| crystal | system | method | remark | result |
|---|---|---|---|---|
| ZnEt2 adsorbed on hydroxylated wurtzite ZnO(0001), with 5.6 bridging OH per nm² | molecularly adsorbed at 0.92 per nm² | r2SCAN+rVV10 | the slab has an unscreened polarization field; at best metastable, as a reacted form is lower in r2SCAN+rVV10; a bond of the surface opens | shortest bond length between adsorbate Zn and surface Zn 2.60 Å; minimum C-Zn distance between adsorbate C and surface Zn 2.25 Å; minimum Zn-O distance between adsorbate Zn and surface O 1.91 Å; largest Δr(Zn–C) upon adsorption 0.159 Å; largest adsorption-induced change in C-C bond length 0.010 Å |
| adsorbed Zn(C2H5)2 on Ir(111) with preadsorbed Zn at 15.5 atoms/nm² | cell cross-section 1.03 nm^2 | rev-vdW-DF2 | - | shortest Zn(adsorbate)–Zn(surface) bond length 2.67 Å; zinc–carbon bond length in the adsorbate 2.02 Å; length of the C–C bond in the adsorbed state 1.53 Å |